First-principles data

Within LDA, a two-dimensional (2D) nanosheet of BiBr3 is found to have an electron affinity χ of 4.73 eV.
The (110) surface of Pb2MgSeTe2 in I4mm (9.4 Å film) was studied in HSE06@PBE, where its electron affinity χ equals 3.57 eV.
the LiInTe2 (11-20) surface in No. 156 (6.9 Å slab) was studied in PBE+D3(BJ), where its electron affinity χ equals 4.12 eV.
Within PBEsol, the (11-20) surface of CdPbSeTe in P3m1 (9.2 Å film) is found to have an electron affinity χ of 3.52 eV.
the Si3C (11-20) surface in No. 156 (6.7 Å slab) was studied in PBEsol, where its electron affinity χ equals 4.59 eV.
the ordered PbSe0.5Te0.5 (11-20) surface in No. 166 (4.5 Å slab) was studied in PBE, where its electron affinity χ equals 3.50 eV.
Within PBE, the (010) surface of Al3PAs2 in Imm2 (12.0 Å film) is found to have an electron affinity χ of 4.32 eV.
the ZnHgSSe (11-20) surface in No. 160 (6.1 Å slab) was studied in PBE0@PBE, where its electron affinity χ equals 3.73 eV.
Within LDA, a two-dimensional (2D) nanosheet of BiI3 in No. 162 (1 ML) is found to have an electron affinity χ of 4.26 eV.
Within r2SCAN, a two-dimensional (2D) nanosheet of GeBiInTe4 in No. 160 (2 ML) (remark: doubtful) is found to have an electron affinity χ of 4.53 eV.
A two-dimensional (2D) nanosheet of ordered WS1.5Se0.5 in No. 10 (1 ML) was studied in PBE0@PBE (remark: doubtful), where its electron affinity χ equals 3.29 eV.
the NaC (110) surface in No. 142 (11.8 Å slab) was studied in AM05, where its electron affinity χ equals 1.35 eV.
Experimentally, MgO (Fm-3m) has an electron affinity of 1 eV. Within rev-vdW-DF2, the (110) surface of MgO in Fm-3m (4.5 Å film) is found to have an electron affinity χ of 3.56 eV.
A sheet of WMoS3Se in Pm (2 layers) was studied in LDA (remark: doubtful), where its electron affinity χ equals 4.63 eV.
The (100) surface of Cd3SeTe2 in Imm2 (6.8 Å film) was studied in HSE06@PBE, where its electron affinity χ equals 3.56 eV.
Within r2SCAN, the (100) surface of LiBiSeTe in Pmn21 (8.9 Å film) is found to have an electron affinity χ of 4.17 eV.
A two-dimensional (2D) nanosheet of W2MoS6 in No. 8 (2 ML) was studied in PBE+D3(BJ) (remark: doubtful), where its electron affinity χ equals 3.98 eV.
Within PBE, the (11-20) surface of GaAlPSb in R3m (6.2 Å film) is found to have an electron affinity χ of 4.86 eV.
Within optB88-vdW, a two-dimensional (2D) nanosheet of HfSSe in No. 156 (3 ML) (remark: doubtful) is found to have an electron affinity χ of 5.31 eV.
The (110) surface of cubic BAs in F-43m (8.4 Å film) was studied in LAK, where its electron affinity χ equals 4.62 eV.
A two-dimensional (2D) nanosheet of Bi2Te2Se in No. 166 (3 ML) was studied in r²SCAN+D3(BJ), where its electron affinity χ equals 4.56 eV.
Measurements on the (110) surface of AlSb (F-43m) find an electron affinity of 3.6 eV (single crystal, (110) face, 300 K). the zinc-blende AlSb (110) surface (11.0 Å slab) was studied in MS2, where its electron affinity χ equals 4.30 eV.
The point defect V(Te)[0] (site 2 of 2) in a sheet of As2Te3 (30-site supercell) was studied in PBEsol (remark: doubtful: it relaxed to a cell whose proportions differ from the given one's by over 8%), where its electron affinity χ equals 3.75 eV.
A two-dimensional (2D) nanosheet of InSbSeTe2 in No. 160 (2 ML) was studied in rev-vdW-DF2 (remark: doubtful), where its electron affinity χ equals 4.52 eV.